Calculated properties

Mn2NiGe (P4/mmm); r²SCAN+rVV10; density of states within about 0.4 eV of the Fermi energy: 0.639 states/eV per atom; electron spin polarization in an energy window around EF: -19.80 %; largest on-site spin moment: 3.703 Bohr magnetons
ordered ZrTe0.25Se0.75 (I4mm); r²SCAN+D3(BJ); density of states within about 0.4 eV of the Fermi energy: 0.536 states/eV per atom; maximum zone-centre vibrational frequency of the computational cell: 232.1 cm^-1; mixing enthalpy with respect to P4/nmm ZrTe and P4/nmm ZrSe: 18.57 meV/atom
LaNiPdAs2 (F222); MS-PBEl; density of states within about 0.4 eV of the Fermi energy: 0.446 states/eV per atom
roaldite (Fe4N); MS-B86bl; density of states within about 0.4 eV of the Fermi energy: 0.751 states/eV per atom; electron spin polarization in an energy window around EF: -68.75 %; largest on-site spin moment: 3.022 Bohr magnetons; vs experiment: ordered moment 2.98 μB (E2_1 cubic, for Fe, 1a site)
La2YFe3Si6 (C2/m); HSE06; density of states within about 0.4 eV of the Fermi energy: 0.545 states/eV per atom; maximum zone-centre vibrational frequency of the computational cell: 399.8 cm^-1; mixing enthalpy with respect to R-3m LaFeSi2 and R-3m YFeSi2: 11.71 meV/atom
La6Ge2Se3S (C2); r2SCAN; density of states within about 0.4 eV of the Fermi energy: 0.353 states/eV per atom; maximum zone-centre vibrational frequency of the computational cell: 214.3 cm^-1; mixing enthalpy with respect to Immm La3GeSe2 and Immm La3GeS2: 2.719 meV/atom
Ca3HfZr2Sb6 (Cm); r2SCAN; density of states within about 0.4 eV of the Fermi energy: 0.276 states/eV per atom; maximum zone-centre vibrational frequency of the computational cell: 197.6 cm^-1; mixing enthalpy with respect to R3m CaZrSb2 and R3m CaHfSb2: 0.119 meV/atom
Nb2CrMo3 (R-3m); LDA; density of states within about 0.4 eV of the Fermi energy: 1.104 states/eV per atom; mixing enthalpy with respect to Fd-3m NbCr2 and Fd-3m NbMo2: 19.91 meV/atom
NbPd2Al (P4/mmm); r2SCAN; density of states within about 0.4 eV of the Fermi energy: 0.574 states/eV per atom
Fe3Ni3Ga2 (Fmmm); HSEsol (remark: doubtful: it relaxed to a cell whose proportions differ from the given one's by over 8%); density of states within about 0.4 eV of the Fermi energy: 0.302 states/eV per atom; electron spin polarization in an energy window around EF: -20.61 %; largest on-site spin moment: 3.296 Bohr magnetons; mixing enthalpy with respect to Pm-3m Fe3Ga and Pm-3m Ni3Ga: -43.02 meV/atom
hexagonal TaB2; GAM; density of states within about 0.4 eV of the Fermi energy: 0.307 states/eV per atom; directionally averaged bare plasma frequency: 9.300 eV; basal-plane Drude plasma energy ħω_p: 8.918 eV; c-axis Drude plasma frequency: 10.02 eV; (ρλ)_avg over directions: 5.950 10⁻¹⁶ Ω m²; ρ0λ within the basal plane: 6.436 10⁻¹⁶ Ω m²
Ta4ZrVN6 (P-6); r2SCAN; density of states within about 0.4 eV of the Fermi energy: 0.161 states/eV per atom
ordered Mg0.5Cd0.5Sc4Zr (I4/mmm); HISS; density of states within about 0.4 eV of the Fermi energy: 0.962 states/eV per atom
Nb2Mn (I4/mcm); HISS; density of states within about 0.4 eV of the Fermi energy: 0.652 states/eV per atom; electron spin polarization in an energy window around EF: 18.40 %; largest on-site spin moment: 3.690 Bohr magnetons
Ba2Mg2Al (C2/m); LDA; density of states within about 0.4 eV of the Fermi energy: 0.830 states/eV per atom
CoGe2 (Cmce), ε_biax = +1.5% in the (001) plane; r2SCAN; density of states within about 0.4 eV of the Fermi energy: 0.411 states/eV per atom; ΔE vs. the undeformed cell: 5.427 meV/atom; average in-plane stress (σxx + σyy)/2 (tensile > 0): 3.962 GPa
BaMgGa3 (F222); r2SCAN; density of states within about 0.4 eV of the Fermi energy: 0.334 states/eV per atom
Ba6InGaO10 (I-42m), +1.5% biaxial strain in the (001) plane; PBEsol; density of states within about 0.4 eV of the Fermi energy: 1.077 states/eV per atom; ΔE vs. the undeformed cell: 2.575 meV/atom; average in-plane stress (σxx + σyy)/2 (tensile > 0): 1.455 GPa
Hf2FePd9 (P-3m1); PBEsol (remark: not the ground state); density of states within about 0.4 eV of the Fermi energy: 0.517 states/eV per atom; electron spin polarization in an energy window around EF: -37.89 %; Hill shear modulus: 90.88 GPa; E_VRH: 236.8 GPa; maximum zone-centre vibrational frequency of the computational cell: 225.2 cm^-1; largest on-site spin moment: 3.473 Bohr magnetons
Ce3Ni2O6 (I4/mmm); PBEsol; density of states within about 0.4 eV of the Fermi energy: 1.457 states/eV per atom; electron spin polarization in an energy window around EF: 49.82 %; largest on-site spin moment: 0.483 Bohr magnetons
PtSSe (P3m1), at a pressure of 4 GPa; rVV10; density of states within about 0.4 eV of the Fermi energy: 0.261 states/eV per atom
TaNbV (Imma); TPSS; density of states within about 0.4 eV of the Fermi energy: 1.085 states/eV per atom
Ge3P4 (Fd-3m); LDA (VWN); density of states within about 0.4 eV of the Fermi energy: 0.498 states/eV per atom
SrNi2Al9 (P6/mmm); PBEsol; density of states within about 0.4 eV of the Fermi energy: 0.358 states/eV per atom
ZrNb3Ti4Ge4 (Amm2); HISS; density of states within about 0.4 eV of the Fermi energy: 0.480 states/eV per atom
HgAl2 (Fm-3m); r²SCAN+SOC; density of states within about 0.4 eV of the Fermi energy: 0.235 states/eV per atom
SrPd2Pt2Ag (Imm2); WC; density of states within about 0.4 eV of the Fermi energy: 0.607 states/eV per atom
Y2Co2Ga (Immm); LDA; density of states within about 0.4 eV of the Fermi energy: 0.912 states/eV per atom
In5B2NSb6 (R3m); r2SCAN; density of states within about 0.4 eV of the Fermi energy: 0.184 states/eV per atom
ZrSi2 (P21/m); LDA; density of states within about 0.4 eV of the Fermi energy: 0.292 states/eV per atom
Ba3Tl2O6 (I4/mmm); PBEsol; density of states within about 0.4 eV of the Fermi energy: 0.079 states/eV per atom
Ta2Pd3 (Fmmm); rev-vdW-DF2; density of states within about 0.4 eV of the Fermi energy: 0.693 states/eV per atom